| compound | space group | functional | remark | result |
|---|---|---|---|---|
| B2 RhGa | Pm-3m, cubic | DFT (r2SCAN) | - | elongation ratio of the Wulff shape 1; particle flatness (Wulff model) 1; average surface energy of the equilibrium crystal shape 1.308 J m-2; energy of formation for a particle 5 nanometres in size -0.584 eV/atom; Wulff shape sphericity Ψ 0.92 |
| hexagonal LiSrP | P63/mmc, hexagonal | r2SCAN+rVV10 | - | elongation ratio of the Wulff shape 1.24; particle flatness (Wulff model) 1; fraction of the Wulff shape covered by the predominant {hkl} family 40 %; average surface energy of the equilibrium crystal shape 0.87 J m-2; energy of formation for a particle 5 nanometres in size -1.012 eV/atom; Wulff shape sphericity Ψ 0.947 |
| trigonal TbRh3Sn2 | P-3m1, trigonal | DFT (r2SCAN) | - | elongation ratio of the Wulff shape 1; particle flatness (Wulff model) 1.323; fraction of the Wulff shape covered by the predominant {hkl} family 61 %; average surface energy of the equilibrium crystal shape 1.10 J m-2; energy of formation for a particle 5 nanometres in size -0.549 eV/atom; Wulff shape sphericity Ψ 0.91 |
| orthorhombic Sc3SbTe2 | Immm, orthorhombic | r2SCAN+rVV10 | - | elongation ratio of the Wulff shape 1; particle flatness (Wulff model) 1.02; average surface energy of the equilibrium crystal shape 0.60 J m-2; energy of formation for a particle 5 nanometres in size -1.123 eV/atom; Wulff shape sphericity Ψ 0.82 |
| chalcopyrite AgGaSe2 | I-42d | r2SCAN+rVV10 | - | elongation ratio of the Wulff shape 1.154; particle flatness (Wulff model) 1; fraction of the Wulff shape covered by the predominant {hkl} family 38 %; average surface energy of the equilibrium crystal shape 0.49 J m-2; energy of formation for a particle 5 nanometres in size -0.418 eV/atom; Wulff shape sphericity Ψ 0.93 |
| monoclinic WGeAs | C2/m, monoclinic | DFT (r2SCAN) | - | elongation ratio of the Wulff shape 1.01; particle flatness (Wulff model) 1.16; fraction of the Wulff shape covered by the predominant {hkl} family 18 %; average surface energy of the equilibrium crystal shape 1.55 J m-2; energy of formation for a particle 5 nanometres in size 0.202 eV/atom; Wulff shape sphericity Ψ 0.94 |
| trigonal NaNb6Se8 | P-3, trigonal | r2SCAN+rVV10 | - | elongation ratio of the Wulff shape 1.28; particle flatness (Wulff model) 1; fraction of the Wulff shape covered by the predominant {hkl} family 46 %; average surface energy of the equilibrium crystal shape 0.98 J m-2; energy of formation for a particle 5 nanometres in size -0.894 eV/atom; Wulff shape sphericity Ψ 0.94 |
| TiMoN2 | Pnma | DFT (r2SCAN) | - | elongation ratio of the Wulff shape 1.08; particle flatness (Wulff model) 1.08; fraction of the Wulff shape covered by the predominant {hkl} family 31 %; average surface energy of the equilibrium crystal shape 1.807 J m-2; energy of formation for a particle 5 nanometres in size -0.959 eV/atom; Wulff shape sphericity Ψ 0.95 |
| rhombohedral RbNdS2 | R-3m, rhombohedral | DFT (r2SCAN) | - | elongation ratio of the Wulff shape 1; particle flatness (Wulff model) 1.01; fraction of the Wulff shape covered by the predominant {hkl} family 86.4 %; average surface energy of the equilibrium crystal shape 0.40 J m-2; Wulff shape sphericity Ψ 0.84 |
| orthorhombic ZrCoIn | Pmma, orthorhombic | r2SCAN+rVV10 | - | elongation ratio of the Wulff shape 1.03; particle flatness (Wulff model) 1.14; fraction of the Wulff shape covered by the predominant {hkl} family 28 %; average surface energy of the equilibrium crystal shape 1.78 J m-2; energy of formation for a particle 5 nanometres in size -0.073 eV/atom |
| monoclinic Ca2Pd2Sn | C2/c, monoclinic | r2SCAN+rVV10 | - | elongation ratio of the Wulff shape 1.03; particle flatness (Wulff model) 1; fraction of the Wulff shape covered by the predominant {hkl} family 17 %; average surface energy of the equilibrium crystal shape 1.061 J m-2; energy of formation for a particle 5 nanometres in size -0.624 eV/atom; Wulff shape sphericity Ψ 0.96 |
| tetragonal barium zirconate | I4/mcm, tetragonal | r2SCAN+rVV10 | - | elongation ratio of the Wulff shape 1; particle flatness (Wulff model) 1; fraction of the Wulff shape covered by the predominant {hkl} family 25 %; average surface energy of the equilibrium crystal shape 1.47 J m-2; energy of formation for a particle 5 nanometres in size -3.495 eV/atom; Wulff shape sphericity Ψ 0.95 |
| monoclinic yttrium disulfide | C2/m, monoclinic | DFT (r2SCAN) | - | elongation ratio of the Wulff shape 1.19; particle flatness (Wulff model) 1.04; fraction of the Wulff shape covered by the predominant {hkl} family 58 %; average surface energy of the equilibrium crystal shape 0.545 J m-2; energy of formation for a particle 5 nanometres in size -1.897 eV/atom; Wulff shape sphericity Ψ 0.84 |
| BaCa3 | P63/mmc | r2SCAN+rVV10 | - | elongation ratio of the Wulff shape 1.03; particle flatness (Wulff model) 1; fraction of the Wulff shape covered by the predominant {hkl} family 47 %; average surface energy of the equilibrium crystal shape 0.51 J m-2; energy of formation for a particle 5 nanometres in size 0.185 eV/atom; Wulff shape sphericity Ψ 0.96 |
| rhombohedral Sc3S2 | R-3m, rhombohedral | DFT (r2SCAN) | - | elongation ratio of the Wulff shape 1.2; particle flatness (Wulff model) 1; fraction of the Wulff shape covered by the predominant {hkl} family 100 %; average surface energy of the equilibrium crystal shape 0.729 J m-2; energy of formation for a particle 5 nanometres in size -1.557 eV/atom; Wulff shape sphericity Ψ 0.80 |
| SrGd2O4 | Pnma | DFT (r2SCAN) | - | elongation ratio of the Wulff shape 1.079; particle flatness (Wulff model) 1.18; fraction of the Wulff shape covered by the predominant {hkl} family 27 %; average surface energy of the equilibrium crystal shape 1.12 J m-2; energy of formation for a particle 5 nanometres in size -3.374 eV/atom; Wulff shape sphericity Ψ 0.93 |
| Mn5Si | C2/m | DFT (r2SCAN) | - | elongation ratio of the Wulff shape 1.02; particle flatness (Wulff model) 1; average surface energy of the equilibrium crystal shape 1.699 J m-2; energy of formation for a particle 5 nanometres in size 0.042 eV/atom; Wulff shape sphericity Ψ 0.92 |
| KNi2In9 | P6/mmm | r2SCAN+rVV10 | - | elongation ratio of the Wulff shape 1; particle flatness (Wulff model) 1.049; fraction of the Wulff shape covered by the predominant {hkl} family 44 %; average surface energy of the equilibrium crystal shape 0.71 J m-2; energy of formation for a particle 5 nanometres in size -0.063 eV/atom; Wulff shape sphericity Ψ 0.96 |
| orthorhombic HfFeSi | Pnma, orthorhombic | DFT (r2SCAN) | - | elongation ratio of the Wulff shape 1.05; particle flatness (Wulff model) 1.029; fraction of the Wulff shape covered by the predominant {hkl} family 35 %; average surface energy of the equilibrium crystal shape 2.34 J m-2; energy of formation for a particle 5 nanometres in size -0.411 eV/atom; Wulff shape sphericity Ψ 0.95 |
| orthorhombic Sc5Hf5Si6 | Amm2, orthorhombic | DFT (r2SCAN) | - | elongation ratio of the Wulff shape 1.03; particle flatness (Wulff model) 1.078; average surface energy of the equilibrium crystal shape 1.78 J m-2; energy of formation for a particle 5 nanometres in size -0.497 eV/atom; Wulff shape sphericity Ψ 0.95 |
| chalcopyrite MgSnAs2 | I-42d | r2SCAN+rVV10 | - | elongation ratio of the Wulff shape 1.01; particle flatness (Wulff model) 1; fraction of the Wulff shape covered by the predominant {hkl} family 41 %; average surface energy of the equilibrium crystal shape 0.806 J m-2; energy of formation for a particle 5 nanometres in size -0.229 eV/atom; Wulff shape sphericity Ψ 0.95 |
| Gd3YO6 | R-3 | DFT (r2SCAN) | - | elongation ratio of the Wulff shape 1; particle flatness (Wulff model) 1.01; fraction of the Wulff shape covered by the predominant {hkl} family 23 %; average surface energy of the equilibrium crystal shape 1.28 J m-2; energy of formation for a particle 5 nanometres in size -3.586 eV/atom; Wulff shape sphericity Ψ 0.94 |
| rhombohedral PbGaO2 | R-3m, rhombohedral | DFT (r2SCAN) | - | elongation ratio of the Wulff shape 1; particle flatness (Wulff model) 1.48; fraction of the Wulff shape covered by the predominant {hkl} family 100 %; Wulff shape sphericity Ψ 0.78 |
| B1 calcium sulfide | - | r2SCAN+rVV10 | - | elongation ratio of the Wulff shape 1; particle flatness (Wulff model) 1; fraction of the Wulff shape covered by the predominant {hkl} family 100 %; average surface energy of the equilibrium crystal shape 0.632 J m-2; energy of formation for a particle 5 nanometres in size -2.351 eV/atom; Wulff shape sphericity Ψ 0.81 |
| Mn2Fe3Ga3 | Pmmm | DFT (r2SCAN) | - | elongation ratio of the Wulff shape 1.081; particle flatness (Wulff model) 1.18; average surface energy of the equilibrium crystal shape 1.52 J m-2; energy of formation for a particle 5 nanometres in size 0.026 eV/atom; Wulff shape sphericity Ψ 0.92 |
| orthorhombic Zr3ZnN | Cmcm, orthorhombic | DFT (r2SCAN) | - | elongation ratio of the Wulff shape 1; particle flatness (Wulff model) 1.14; fraction of the Wulff shape covered by the predominant {hkl} family 26.1 %; average surface energy of the equilibrium crystal shape 1.92 J m-2; energy of formation for a particle 5 nanometres in size -0.753 eV/atom; Wulff shape sphericity Ψ 0.95 |
| monoclinic Ca2CrNbO6 | P21/c, monoclinic | DFT (r2SCAN) | - | elongation ratio of the Wulff shape 1.01; particle flatness (Wulff model) 1.02; fraction of the Wulff shape covered by the predominant {hkl} family 24 %; average surface energy of the equilibrium crystal shape 1.48 J m-2; energy of formation for a particle 5 nanometres in size -2.943 eV/atom; Wulff shape sphericity Ψ 0.939 |
| rhombohedral ordered Zr0.75Ti0.25C | R-3m, rhombohedral | DFT (r2SCAN) | - | elongation ratio of the Wulff shape 1; particle flatness (Wulff model) 1; fraction of the Wulff shape covered by the predominant {hkl} family 100 %; average surface energy of the equilibrium crystal shape 1.669 J m-2; energy of formation for a particle 5 nanometres in size -0.759 eV/atom; Wulff shape sphericity Ψ 0.81 |
| monoclinic Sc6Sb5Te | C2/m, monoclinic | DFT (r2SCAN) | - | elongation ratio of the Wulff shape 1; particle flatness (Wulff model) 1.001; average surface energy of the equilibrium crystal shape 0.54 J m-2; energy of formation for a particle 5 nanometres in size -1.049 eV/atom; Wulff shape sphericity Ψ 0.81 |
| CaMnF6 | R-3 | r2SCAN+U | - | elongation ratio of the Wulff shape 1.096; particle flatness (Wulff model) 1; fraction of the Wulff shape covered by the predominant {hkl} family 93 %; average surface energy of the equilibrium crystal shape 0.37 J m-2; energy of formation for a particle 5 nanometres in size -3.168 eV/atom; Wulff shape sphericity Ψ 0.83 |
| triclinic MnAu3(IO3)6 | P-1, triclinic | DFT (r2SCAN) | with most of the surface rearranged | elongation ratio of the Wulff shape 1.28; particle flatness (Wulff model) 1.16; fraction of the Wulff shape covered by the predominant {hkl} family 27 %; average surface energy of the equilibrium crystal shape 0.26 J m-2 |
| β-cadmium diphosphide | - | r2SCAN+rVV10 | - | elongation ratio of the Wulff shape 1; particle flatness (Wulff model) 1.17; fraction of the Wulff shape covered by the predominant {hkl} family 30 %; average surface energy of the equilibrium crystal shape 0.76 J m-2; energy of formation for a particle 5 nanometres in size -0.036 eV/atom; Wulff shape sphericity Ψ 0.94 |